Simulation summary

- monoclinic HfO2 [P21/c], F on O's site next to interstitial H, charge -2, on the O site with 4 Hf at 2.14 to 2.25 Å: r2SCAN meta-GGA net atomic charge from Bader analysis for one Hf atom 1.8 Å from the center of the defect 2.60 e, net atomic charge from Bader analysis for one Hf atom 1.9 Å from the center of the defect 2.44 e, net atomic charge from Bader analysis for one O atom 2.3 Å from the center of the defect -1.33 e, net atomic charge from Bader analysis for one Hf atom 2.4 Å from the center of the defect 2.19 e, net atomic charge from Bader analysis for one Hf atom 2.5 Å from the center of the defect 2.27 e, net atomic charge from Bader analysis for one O atom 2.7 Å from the center of the defect -1.36 e